{"compound": "HfZr2TiSe8", "space_group": "P2/m, No. 10", "system": "2D form, 1L", "method": "rev-vdW-DF2", "cleavage energy [J/m2]": 0.3}
{"compound": "ordered MoS1.5Se0.5", "space_group": "Pm, No. 6", "system": "2D form, 1L", "method": "SevenNet-l3i5+D3(BJ) (machine-learned potential)", "cleavage energy [J/m2]": 0.5}
{"compound": "gray As", "space_group": "R-3m, No. 166", "system": "2D form, 2L", "method": "rev-vdW-DF2", "remark": "doubtful", "cleavage energy [J/m2]": 0.6}
{"compound": "TaNb2Se6", "space_group": "C2/m, No. 12", "system": "2D form, 1L", "method": "PBE+D3(BJ)", "cleavage energy [J/m2]": 0.6}